DFT results

gas-phase dissociation MgCl(NMe2) → MgCl + NMe2; PBE0-D3(BJ)//ωB97X-D3(BJ) (remark: not checked against measurements); bond dissociation energy (BDE) at 0 K 2.62 eV
HfNiAl [P$\bar{6}$2m, hexagonal], r2SCAN structure; HSE06 + Boltzmann transport with a constant mean free path (remark: the same calculation in r2SCAN missed its lab check; so anisotropic that a polycrystal's value can lie far from the mean); Hall carrier density at 295 K from the absolute value of the average Hall coefficient 0.129 ×10²² cm⁻³